| Crystal | Symmetry | System | Method | Calculated band gap [eV] |
|---|---|---|---|---|
| Mg3ZnIn | C2/m | (100) surface, 10.0 Å film | SCAN+rVV10 | 0.00 |
| Tl4InI5 | - | (010) film, about 10 Å thick | HSE06 | 2.51 |
| HfTa$_{5}$W$_{6}$ | Immm, #71 | (001) surface, thickness t = 20.5 Å | HSE06 | 0.00 |
| Mg2VI6 | P-31m | - | PBEsol+DMFT | 2.86 |
| PdPtAuZn | I4/mmm, #139 | - | HSE03+SOC | 0.00 |
| CrB-type HfAl | - | (110) surface, thickness t = 6.2 Å | vdW-DF-cx | 0.00 |
| PdRhSe3 | R-3 | (10-10) surface, 3.7 Å film | HSE06 | 0.55 |
| La$_{3}$Pd | Pnma, #62 | - | HISS | 0.00 |
| Zr$_{3}$Fe$_{2}$Cu | - | (110) film, roughly 9 angstroms thick | HSE06 | 0.00 |
| La$_{2}$PtAs | Cmcm, #63 | (001) surface, thickness t = 8.7 Å | PBEsol | 0.00 |
| ZrAu2 | - | (100) film, about 7 Å thick, with Ag for the outermost Au | BLYP | 0.00 |
| GaAl$_{2}$As$_{3}$ | Pmn2$_{1}$, #31 | (010) surface, thickness t = 12.1 Å | HSE06 | 1.55 |